Within r2SCAN meta-GGA, CeAsSb (space group P4/nmm) (using the UAsSb cell parameters) (remark: doubtful: the average over energy may be far from the value at the Fermi level itself, and can even change the other way) is found to have an electronic density of states near the Fermi level (within about 0.4 eV) of 1.503 states/eV per atom. NbPt (space group Pnma) was studied in HSE06 hybrid DFT, where its electronic density of states near the Fermi level (within about 0.4 eV) equals 0.495 states/eV per atom. Al$_{6}$Ru$_{5}$ (space group Immm) was studied in DFT (PBEsol), where its electronic density of states near the Fermi level (within about 0.4 eV) equals 0.736 states/eV per atom, its Hill shear modulus equals 92.14 GPa, its Hill-averaged Young's modulus equals 236.9 GPa, its Voigt-Reuss-Hill Poisson ratio ν$_{VRH}$ equals 0.285, its aggregate compressional wave velocity V$_{P}$ equals 6.560 km/s and its transverse elastic wave velocity in the polycrystal equals 3.594 km/s. Fe2Au5Si (space group Pbam) was studied in HSE06 hybrid DFT (remark: not the ground state), where its electronic density of states near the Fermi level (within about 0.4 eV) equals 0.307 states/eV per atom, its spin polarization around the Fermi energy equals -29.94 % and its maximum local spin moment equals 3.463 μ_B. Within r2SCAN+D3(BJ), AuSn2Sb3 (space group Cm) (Cm order) is found to have an electronic density of states near the Fermi level (within about 0.4 eV) of 0.254 states/eV per atom. Al$_{3}$PtIrMo$_{3}$ (space group P3) (P3 chemical order, 50% hetero-pairs) was studied in r2SCAN+rVV10, where its electronic density of states near the Fermi level (within about 0.4 eV) equals 0.755 states/eV per atom and its configurational energy (R3 ordering taken as zero) equals -3.942 meV/atom. Within OFR2, Ta$_{7}$CaO$_{9}$ (space group P4/mmm) is found to have an electronic density of states near the Fermi level (within about 0.4 eV) of 0.213 states/eV per atom. Ag$_{2}$USi$_{2}$ (space group I4/mmm) was studied in HISS, where its electronic density of states near the Fermi level (within about 0.4 eV) equals 0.221 states/eV per atom and its maximum local spin moment equals 2.612 μ_B. Within r2SCAN meta-GGA, triple perovskite Nb$_{2}$CoBa$_{3}$O$_{9}$ (remark: doubtful) is found to have an electronic density of states near the Fermi level (within about 0.4 eV) of 0.236 states/eV per atom. Within HSE06 hybrid DFT, Pd$_{2}$EuSrAs$_{2}$ (space group Imm2) is found to have an electronic density of states near the Fermi level (within about 0.4 eV) of 0.574 states/eV per atom, a spin polarization around the Fermi energy of 32.76 % and a maximum local spin moment of 6.852 μ_B. CrAu2 (space group I4/mmm) was studied in LDA (VWN), where its electronic density of states near the Fermi level (within about 0.4 eV) equals 0.727 states/eV per atom and its maximum local spin moment equals 3.270 μ_B. Within DFT-LDA, Al$_{3}$Cu$_{8}$CoTi$_{4}$ (space group P4/mmm) (at p = 8 GPa) is found to have an electronic density of states near the Fermi level (within about 0.4 eV) of 0.845 states/eV per atom, a spin polarization around the Fermi energy of -11.68 % and a maximum local spin moment of 1.106 μ_B. BiSn$_{2}$Ag$_{12}$P (space group I4/mmm) was studied in r2SCAN meta-GGA, where its electronic density of states near the Fermi level (within about 0.4 eV) equals 0.281 states/eV per atom. Ag8In3Au (space group R3m) was studied in DFT-LDA (remark: doubtful: the k-mesh, or the interpolation on it, may be too coarse), where its electronic density of states near the Fermi level (within about 0.4 eV) equals 0.358 states/eV per atom. UYO$_{4}$ (space group I4$_{1}$/amd) was studied in r2SCAN meta-GGA (remark: doubtful), where its electronic density of states near the Fermi level (within about 0.4 eV) equals 0.452 states/eV per atom and its spin polarization around the Fermi energy equals 94.81 %. Zn$_{3}$Pb$_{3}$SeTe$_{5}$ (space group P3m1) (using the Cd$_{3}$Zn$_{3}$SeTe$_{5}$ cell parameters) was studied in DFT (PBEsol), where its electronic density of states near the Fermi level (within about 0.4 eV) equals 0.153 states/eV per atom. Pd$_{6}$RhMn (space group P4/mmm) was studied in r2SCAN meta-GGA (remark: doubtful), where its electronic density of states near the Fermi level (within about 0.4 eV) equals 1.155 states/eV per atom, its Hill shear modulus equals 59.85 GPa, its Hill-averaged Young's modulus equals 161.5 GPa, its stiffness matrix element C11 equals 288.9 GPa, its stiffness matrix element C12 equals 97.06 GPa and its stiffness matrix element C13 equals 154.7 GPa. Within DFT (PBEsol), Ti6W5Al (space group Immm) (+1.5% uniaxial strain along [100]) is found to have an electronic density of states near the Fermi level (within about 0.4 eV) of 1.103 states/eV per atom, a strain energy of 1.416 meV/atom and an axial stress under uniaxial loading (tensile positive) of 2.513 GPa. Lu$_{6}$AsS$_{4}$ (space group Cmcm) was studied in DFT (PBEsol), where its electronic density of states near the Fermi level (within about 0.4 eV) equals 0.502 states/eV per atom. Sc6Bi2SbTe3 (space group C2/m) (-1.5% biaxial strain in the (001) plane) was studied in HSE06 hybrid DFT, where its electronic density of states near the Fermi level (within about 0.4 eV) equals 0.440 states/eV per atom, its strain energy equals 3.748 meV/atom and its mean biaxial stress (tension positive) equals -1.545 GPa. Within DFT-LDA, Nb$_{5}$Ba$_{2}$O$_{9}$ (space group P4/mmm) is found to have an electronic density of states near the Fermi level (within about 0.4 eV) of 0.213 states/eV per atom. Within DFT (PBEsol), Al$_{8}$Cu$_{3}$CoRu$_{4}$ (space group Amm2) is found to have an electronic density of states near the Fermi level (within about 0.4 eV) of 0.420 states/eV per atom. Within LAK, TiMoGe (space group Pnma) (at 2.5 GPa) is found to have an electronic density of states near the Fermi level (within about 0.4 eV) of 0.462 states/eV per atom. Within r2SCAN+rVV10, In$_{2}$SnSe$_{4}$ (space group R$\bar{3}$m) (R$\bar{3}$m chemical order, 20% hetero-pairs) is found to have an electronic density of states near the Fermi level (within about 0.4 eV) of 0.246 states/eV per atom and a total energy minus that of the R$\bar{3}$m configuration in which 40% of pairs are unlike of 5.413 meV/atom.